Computed values

In experiments on Ti2FeRu3Rh2B2 (P4/mbm), the saturation moment per atom is 0.17 μB (5 K, at 7 T). We ran r2SCAN on Ti$_{2}$FeRu$_{3}$Rh$_{2}$B$_{2}$ (space group No. 55) and found that its magnetic moment is 0.0 μB per atom.
When Cu$_{8}$Hg$_{4}$TcSi$_{3}$Te$_{8}$Se$_{8}$ (space group No. 5) is calculated with r2SCAN+rVV10, the magnetic moment is 0.0 μB per atom.
We ran r2SCAN on MgZr$_{2}$O$_{5}$ (space group No. 63) and found that its magnetic moment is 0.0 μB per atom.
When NaGdO2 (space group R-3m) is calculated with r2SCAN, the magnetic moment is 0.0 μB per atom.
When Zr2ON2 (space group C2/m) is calculated with r2SCAN+rVV10, the magnetic moment is 0.0 μB per atom.
We ran r2SCAN+rVV10 on Bi8HgGe7Se20 (space group P3m1) and found that its magnetic moment is 0.0 μB per atom.
When Cr$_{2}$Ir (space group No. 227) is calculated with r2SCAN, the magnetic moment is 0.0 μB per atom.
We ran r2SCAN on PuIn7 (space group Fm-3m) (remark: the magnetic order is undecided) and found that its magnetic moment is 0.7 μB per atom.
When LiInSi$_{2}$O$_{6}$ pyroxene is calculated with r2SCAN, the magnetic moment is 0.0 μB per atom.
When trigonal BiIr2O6 (space group P-31m, No. 162) is calculated with r2SCAN, the magnetic moment is 0.0 μB per atom.
We ran r2SCANh on Zn8CrTi7N16 (space group P1) (remark: the magnetic order is undecided) and found that its magnetic moment is 0.1 μB per atom.
When G-phase Zr$_{6}$Co$_{16}$Ge$_{7}$ is calculated with r2SCAN, the magnetic moment is 0.0 μB per atom.
When Ta$_{2}$MoBe$_{2}$ (space group No. 127) is calculated with r2SCAN, the magnetic moment is 0.0 μB per atom.
When kotulskite (PdTe) (space group No. 194) is calculated with revTPSS, the magnetic moment is 0.0 μB per atom.
When CdSiN2 (space group Pna21) is calculated with r2SCANh, the magnetic moment is 0.0 μB per atom.
We ran r2SCAN+rVV10 on TiNb2C2 (space group R-3m) and found that its magnetic moment is 0.0 μB per atom.